Simulation summary

Calculations on the (10-11) surface of lonsdaleite (C) (P63/mmc) (6.8 Å film, hydrogen-capped) with PET-MAD-S 1.6+D3(BJ) (machine-learned potential) yield a surface energy relative to the bulk and H2 molecules of -0.698 J/m². With LDA, we obtain for the (11-20) facet of SnSiGe2 (P3m1) (8.2 Å slab, dangling bonds saturated with H) (remark: doubtful: it includes the strain energy of another functional's geometry) a surface energy relative to the bulk and H2 molecules of 0.081 J/m². With GGA-PBE, we obtain for the (110) facet of SnGe (F-43m) (6.5 Å slab, dangling bonds saturated with H) a surface energy relative to the bulk and H2 molecules of 0.311 J/m². Calculations on the (001) surface of GeSi2 (C2/c) (16.2 Å film, hydrogen-capped) with r²SCAN (remark: doubtful: it includes the strain energy of another functional's geometry) yield a surface energy relative to the bulk and H2 molecules of 0.160 J/m². With rev-vdW-DF2, we obtain for the (0001) surface of 4H-Ge (P63/mmc) (6.7 Å film, hydrogen-capped) (remark: doubtful: it includes the strain energy of another functional's geometry) a surface energy relative to the bulk and H2 molecules of 0.453 J/m². Calculations on the (010) facet of SnSi5 (Imm2) (17.8 Å slab, dangling bonds saturated with H) with GGA-PBE (remark: doubtful: it includes the strain energy of another functional's geometry) yield a surface energy relative to the bulk and H2 molecules of 0.147 J/m². With PBE+D3(BJ), we obtain for the (110) facet of 3C-silicon carbide (F-43m) (7.7 Å slab, dangling bonds saturated with H) (remark: doubtful: it includes the strain energy of another functional's geometry) a surface energy relative to the bulk and H2 molecules of 0.233 J/m². Calculations on the (010) facet of SiSn (Imm2) (11.1 Å slab, dangling bonds saturated with H) with PET-OMat-S (machine-learned potential) yield a surface energy relative to the bulk and H2 molecules of 0.160 J/m². With GGA-PBE, we obtain for the (10-10) surface of wurtzite SiGe (P63mc) (10.2 Å film, hydrogen-capped) (remark: doubtful: it includes the strain energy of another functional's geometry) a surface energy relative to the bulk and H2 molecules of 0.226 J/m². With PET-OMat-S (machine-learned potential), we obtain for the (111) facet of diamond cubic tin (7.5 Å slab, dangling bonds saturated with H) a surface energy relative to the bulk and H2 molecules of 0.338 J/m². Calculations on the (10-10) facet of SnGe3 (P-3m1) (3.6 Å slab, dangling bonds saturated with H) with GGA-PBEsol yield a surface energy relative to the bulk and H2 molecules of 0.284 J/m². Calculations on the (10-11) facet of silicon-XII (15.1 Å slab, dangling bonds saturated with H) with GGA-PBE yield a surface energy relative to the bulk and H2 molecules of 0.111 J/m². With PET-OMAD-S (machine-learned potential), we obtain for the (11-20) facet of Si3GeSn2 (P3m1) (8.2 Å slab, dangling bonds saturated with H) a surface energy relative to the bulk and H2 molecules of 0.086 J/m². With GGA-PBE, we obtain for the (11-20) facet of GeSi3 (R3m) (7.8 Å slab, dangling bonds saturated with H) a surface energy relative to the bulk and H2 molecules of 0.179 J/m². Calculations on the (001) facet of Ge2Si3 (C2/m) (10.6 Å slab, dangling bonds saturated with H) with RPBE (remark: doubtful: it includes the strain energy of another functional's geometry) yield a surface energy relative to the bulk and H2 molecules of 0.397 J/m². Calculations on the (100) surface of SnSi2 (I-4m2) (4.1 Å film, hydrogen-capped) with LDA (remark: doubtful: it includes the strain energy of another functional's geometry) yield a surface energy relative to the bulk and H2 molecules of 0.106 J/m². Calculations on the (11-20) facet of GeSi5 (P3m1) (3.9 Å slab, dangling bonds saturated with H) with GGA-PBE yield a surface energy relative to the bulk and H2 molecules of 0.151 J/m². Calculations on the (100) surface of SnSi2Ge3 (I-4m2) (8.2 Å film, hydrogen-capped) with SevenNet-0 (machine-learned potential) yield a surface energy relative to the bulk and H2 molecules of 0.123 J/m².